DFT results

Au6Cu5 (Immm) was studied in DFT-r2SCAN (remark: metallic, and in good metals electrons carry most of the heat), where its Pugh's ratio B/G equals 6.26, its speed of longitudinal sound waves equals 3.40 km/s, its speed of sound (transverse waves) equals 1.23 km/s, its average sound velocity equals 1.40 km/s, its θD equals 168 K and its κ_min equals 0.53 W/m·K.